{"formula": "amorphous InGaZnO4 (cooled at 270 K/ps)", "case": "O atom (bonded to 1 In and 2 Ga; 2.93 Å from the defect) at interstitial H (charge -1; as H on metal; nearest metals Zn at 1.6 Å, In at 2.1 Å, Ga at 2.3 Å, Ga at 2.9 Å and Ga at 3.0 Å)", "xc": "HSE06 on r2SCAN geometries", "remark": "such values missed their lab check; a learned potential made the glass; usually not the lowest form at this charge", "quadrupole coupling C_Q of ¹⁷O [MHz]": 4.73}